DFT results

| Compound | Symmetry | Functional | Result |
|---|---|---|---|
| RbZn$_2$In$_2$F$_7$ | R32, rhombohedral | DFT-r2SCAN | rubidium 4p occupation number per atom 6.0; Rb 4p-band center vs. VBM (occupied states) -10.64 eV; zinc 3d occupation number per atom 9.9; Zn 3d-band center vs. VBM (occupied states) -6.22 eV; indium 5s occupation number per atom 1.6; In 5s-band center vs. VBM (occupied states) -2.57 eV |
| Sr$_2$Rh$_3$PdAs$_4$ | P$\bar{4}$m2, tetragonal | DFT-r2SCAN | arsenic 4p occupation number per atom 3.7; band center ε_4p − E$_F$ of occupied As states -3.89 eV |
| cubic cesium lead trichloride | Pm$\bar{3}$m, cubic | r²SCAN+rVV10 | cesium 5p occupation number per atom 6.0; Cs 5p-band center vs. VBM (occupied states) -8.39 eV; lead 6s occupation number per atom 1.9; Pb 6s-band center vs. VBM (occupied states) -6.92 eV; lead 6p occupation number per atom 1.3; chlorine 3p occupation number per atom 5.6 |
| La$_3$PtAg | P$\bar{1}$, triclinic | DFT-r2SCAN | silver 4d occupation number per atom 9.7; band center ε_4d − E$_F$ of occupied Ag states -4.93 eV |
| KHSiO$_3$ | Cmce, orthorhombic | DFT-r2SCAN | potassium 3p occupation number per atom 6.0; K 3p-band center vs. VBM (occupied states) -11.10 eV; hydrogen 1s occupation number per atom 0.4; H 1s-band center vs. VBM (occupied states) -6.34 eV; silicon 3p occupation number per atom 0.9; Si 3p-band center vs. VBM (occupied states) -4.17 eV |
| La$_4$BiTe$_7$ | P$\bar{4}$m2, tetragonal | r²SCAN+rVV10 | lanthanum 5d occupation number per atom 2.0; lanthanum 4f occupation number per atom 0.2; band center ε_4f − E$_F$ of occupied La states -1.94 eV; bismuth 6s occupation number per atom 1.8; band center ε_6s − E$_F$ of occupied Bi states -10.91 eV; bismuth 6p occupation number per atom 3.2 |
| TiGeTe4 | Cmc21 | r²SCAN+rVV10 | titanium 3d occupation number per atom 2.9; Ti 3d-band center vs. VBM (occupied states) -1.99 eV; germanium 4s occupation number per atom 1.6; Ge 4s-band center vs. VBM (occupied states) -8.30 eV; germanium 4p occupation number per atom 2.5; tellurium 5s occupation number per atom 1.8 |
| Sc3NiPd2 | P4/mmm | DFT-r2SCAN | scandium 3d occupation number per atom 1.8; band center ε_3d − E$_F$ of occupied Sc states -2.36 eV; nickel 3d occupation number per atom 8.9; band center ε_3d − E$_F$ of occupied Ni states -2.11 eV; palladium 4d occupation number per atom 9.3; band center ε_4d − E$_F$ of occupied Pd states -3.72 eV |
| Rb$_3$NaNp$_2$Te$_6$ | C2/m, monoclinic | r²SCAN+rVV10 | rubidium 4p occupation number per atom 6.0; Rb 4p-band center vs. VBM (occupied states) -10.78 eV; neptunium 6d occupation number per atom 2.3; neptunium 5f occupation number per atom 4.0; Np 5f-band center vs. VBM (occupied states) -0.75 eV; tellurium 5s occupation number per atom 1.7 |
| TcCl3 | C2/m | r²SCAN+rVV10 | technetium 4d occupation number per atom 5.6; Tc 4d-band center vs. VBM (occupied states) -2.93 eV; chlorine 3p occupation number per atom 5.3; Cl 3p-band center vs. VBM (occupied states) -4.42 eV |
| C$_8$H$_2$ClIN$_2$S$_2$Se$_2$ | Pc, monoclinic | r²SCAN+rVV10 | chlorine 3p occupation number per atom 5.0; Cl 3p-band center vs. VBM (occupied states) -5.25 eV |
| TlPb2AcBr8 | P2/m | r²SCAN+rVV10 | actinium 6d occupation number per atom 1.6; actinium 5f occupation number per atom 0.4; Ac 5f-band center vs. VBM (occupied states) -1.69 eV; bromine 4p occupation number per atom 5.4; Br 4p-band center vs. VBM (occupied states) -1.85 eV |
| Nb3CoB7 | Cmcm | DFT-r2SCAN | niobium 4d occupation number per atom 4.1; band center ε_4d − E$_F$ of occupied Nb states -4.32 eV; cobalt 3d occupation number per atom 7.8; band center ε_3d − E$_F$ of occupied Co states -2.97 eV; boron 2p occupation number per atom 2.5; band center ε_2p − E$_F$ of occupied B states -6.12 eV |
| Cr$_4$Mn | C2/m, monoclinic | DFT-r2SCAN | chromium 3d occupation number per atom 5.0; band center ε_3d − E$_F$ of occupied Cr states -2.59 eV; manganese 3d occupation number per atom 5.6; band center ε_3d − E$_F$ of occupied Mn states -3.47 eV |
| La$_4$Rh$_2$Au$_5$ | P2/m, monoclinic | DFT-r2SCAN | lanthanum 5d occupation number per atom 2.1; band center ε_5d − E$_F$ of occupied La states -2.78 eV; lanthanum 4f occupation number per atom 0.2; band center ε_4f − E$_F$ of occupied La states -2.38 eV; rhodium 4d occupation number per atom 8.4; band center ε_4d − E$_F$ of occupied Rh states -2.26 eV |
| SiNCl | Pca21 | r²SCAN+rVV10 | silicon 3p occupation number per atom 1.1; Si 3p-band center vs. VBM (occupied states) -4.43 eV; nitrogen 2p occupation number per atom 4.6; N 2p-band center vs. VBM (occupied states) -3.57 eV; chlorine 3p occupation number per atom 5.3; Cl 3p-band center vs. VBM (occupied states) -1.90 eV |
| Pd$_6$Au$_2$Zn | C2/m, monoclinic | DFT-r2SCAN | palladium 4d occupation number per atom 9.4; band center ε_4d − E$_F$ of occupied Pd states -2.34 eV; gold 5d occupation number per atom 9.7; band center ε_5d − E$_F$ of occupied Au states -4.02 eV; zinc 3d occupation number per atom 10; band center ε_3d − E$_F$ of occupied Zn states -6.87 eV |
| C$_{13}$H$_{11}$NO | P$\bar{1}$, triclinic | r²SCAN+rVV10 | nitrogen 2p occupation number per atom 3.8; N 2p-band center vs. VBM (occupied states) -5.90 eV |
| Sr2Pd2As | C2/m | r²SCAN+rVV10 | palladium 4d occupation number per atom 9.6; band center ε_4d − E$_F$ of occupied Pd states -2.78 eV; arsenic 4s occupation number per atom 1.7; band center ε_4s − E$_F$ of occupied As states -11.10 eV; arsenic 4p occupation number per atom 4.2; band center ε_4p − E$_F$ of occupied As states -2.96 eV |
| Pt$_9$InAl$_2$ | P4/mmm, tetragonal | DFT-r2SCAN | aluminum 3p occupation number per atom 2.1; band center ε_3p − E$_F$ of occupied Al states -5.03 eV |
| ZnRhSnS$_4$ | Imma, orthorhombic | DFT-r2SCAN | zinc 3d occupation number per atom 10; band center ε_3d − E$_F$ of occupied Zn states -8.14 eV; rhodium 4d occupation number per atom 7.9; band center ε_4d − E$_F$ of occupied Rh states -3.30 eV; tin 5s occupation number per atom 1.3; band center ε_5s − E$_F$ of occupied Sn states -8.86 eV |
| NbNi4Rh | F-43m | DFT-r2SCAN | niobium 4d occupation number per atom 4.3; band center ε_4d − E$_F$ of occupied Nb states -2.89 eV; nickel 3d occupation number per atom 8.8; band center ε_3d − E$_F$ of occupied Ni states -2.23 eV; rhodium 4d occupation number per atom 8.3; band center ε_4d − E$_F$ of occupied Rh states -2.64 eV |
| Yb$_2$(SeO$_4$)$_3$ | P2$_1$/c, monoclinic | DFT-r2SCAN | ytterbium 5d occupation number per atom 1.1; Yb 5d-band center vs. VBM (occupied states) -3.37 eV; ytterbium 4f occupation number per atom 13; Yb 4f-band center vs. VBM (occupied states) -1.23 eV; selenium 4p occupation number per atom 1.4; Se 4p-band center vs. VBM (occupied states) -5.67 eV |
| HfZrCuZn | F$\bar{4}$3m, cubic | DFT-r2SCAN | zinc 3d occupation number per atom 9.9; band center ε_3d − E$_F$ of occupied Zn states -7.32 eV |